| Formula | Space group | System | Method | Remark | Result |
|---|---|---|---|---|---|
| amorphous Al2O3 with 7.2 OH per 100 Å² of surface | - | reaction O-H* + Mo(MeCp)(CO)2(NO) → O-Mo(CO)2(NO)* + MeCpH (Mo(MeCp)(CO)2(NO) = dicarbonyl(methylcyclopentadienyl)(nitrosyl)molybdenum) at a full inhibitor layer of (dimethylamino)trimethylsilane (bound by SiMe3(NMe2) + H* → SiC3H9* + C2H7N; 2.7 per nm²), less one molecule per cell,, 1.11 nm² periodic slab, gas held at 10 Pa | transition-state theory on optB88-vdW//r2SCAN+rVV10 | not checked against measurements; an unconfirmed saddle; one patch of a glass that a learned potential made; the slab has a lower form; with estimated vibrations | log k (base 10, k in s⁻¹) for the surface reaction from the adsorbed state at 250 °C -1.0 |
| fluorinated monoclinic HfO2(001), with 7.6 bridging F per nm² | - | recoil ejection of O from the surface, 1.06 nm² slab at 0 K, O launched along the outward normal from 1.71 Å below the top atom, 3 bonds to substrate Hf | RPBE on r2SCAN geometries | not checked against measurements | neutral O removal energy at frozen geometry 9.16 eV |
| tetragonal lanthanum dicarbide | - | after r2SCAN structural relaxation | DFT-r2SCAN | - | ρ₀λ product along a (constant mean free path approximation) 14.9 ×10⁻¹⁶ Ω m²; ρ₀λ product along c (constant mean free path approximation) 9.66 ×10⁻¹⁶ Ω m²; resistivity-mean free path product ρλ in the constant-λ approximation (from the orientationally averaged conductivity) 12.6 ×10⁻¹⁶ Ω m² |
| gas-phase ligand exchange Pt(MeCp)(CH3)3 + BH3 → PtH(MeCp)(CH3)2 + BH2CH3 | - | - | r2SCAN-D4//ωB97X-D3(BJ) | not checked against measurements | activation enthalpy at 298 K relative to the separated reactants on the singlet surface 41.4 kJ/mol |
| gaseous Se(OMe)⁺ | - | cation of: methoxoselenium | ωB97M-V//ωB97X-D3(BJ) | - | spin multiplicity of the ground state 3 |
| beta-silicon nitride | P6_3/m | Sc-on-Si substitution, defects of charge -1 at 1×10²⁰ cm⁻³, 300 K, single-mode relaxation time approximation, no scattering by free electrons or holes | PBEsol (partly with r2SCAN force constants) + T-matrix and Boltzmann transport | the same calculation in r2SCAN missed its lab check on dopants that give free carriers; the defect's scattering is probably a little low; this method makes the pure crystal's conductivity far too high | frequency at which the cumulative κL reaches 50% of its total 3.0 THz; phonon MFP at 50% thermal conductivity accumulation 240 nm |
| amorphous Ga2O3 | - | H atom (neighbours Ga at 1.71 Å (which has 4 O), Ga at 1.77 Å (4 O); nearest O at 2.65 and 2.66 Å) at an O vacancy holding one H (charge +1; as H on metal; the missing O was bonded to 3 Ga; nearest metals Ga at 1.7 Å, Ga at 1.9 Å, Ga at 2.5 Å, Ga at 3.1 Å and Ga at 3.5 Å) | DFT-r2SCAN | such values missed their lab check, which had only other elements; a learned potential made the glass | electric quadrupole coupling constant C_Q of the ²H nucleus 0.063 MHz; asymmetry ηQ of the quadrupole coupling tensor 0.38 |
| amorphous phase of InGaZnO4 (3 K/ps quench) | - | O atom (bonded to 1 In and 3 Ga; 2.95 Å from the defect) at interstitial H (charge -1; as H on metal; nearest metals Ga at 1.6 Å, In at 2.1 Å, Zn at 2.6 Å, Zn at 3.2 Å and Zn at 3.3 Å) | LAK on r2SCAN geometries | such values missed their lab check; a learned potential made the glass; usually not the lowest form at this charge; includes a lasting rearrangement of the glass | electric quadrupole coupling constant C_Q of the O-17 nucleus -3.31 MHz |